Calculated properties

Cu2ZnSiSe2S2 [C2] was studied in phonons at Γ and the response to a field (r²SCAN), where its static dielectric constant εs (AMSET input) equals 9.8 and its effective polar phonon frequency in energy units equals 32 meV.